Computed values

Q: What does revTPSS give for Cd2SnPbSb4 [I-4] (remark: doubtful: it includes the strain energy of another functional's geometry)?
A: The mixing enthalpy with respect to I-42d CdSnSb₂ and I-42d CdPbSb₂ is 0.028 meV atom⁻¹.